Simulation summary

Interstitial H in zinc-blende GaAs in F-43m (charge 0, spin 1/2, about C3v symmetry, nucleus: As with 1 H at 1.71 Å and 3 Ga at 2.42 Å, with the most spin) was studied in PBEsol on HSE06 geometries (remark: this charge is never the stable one; the isotropic part lacks core polarization; in a test radical the isotropic part was over 25% off the all-electron value), where its Fermi contact hyperfine constant of ⁷⁵As equals 157 MHz and its ⁷⁵As dipolar hyperfine coupling A_dip (A∥ = A_iso + 2A_dip) equals 94.1 MHz.